At the DFT (r2SCAN) level, defect zinc-blende Si3P4 shows an isochoric specific heat at 298 K of 0.681 J/(g K).
According to r²SCAN+U, trigonal LiInMo3O8 (P3m1) has an isochoric specific heat at 298 K of 0.431 J/(g K).
According to DFT (r2SCAN), tetragonal Ag2ZnSiO4 (I-4) has an isochoric specific heat at 298 K of 0.410 J/(g K).
According to DFT (r2SCAN), CaMgGeO4 olivine has an isochoric specific heat at 298 K of 0.649 J/(g K).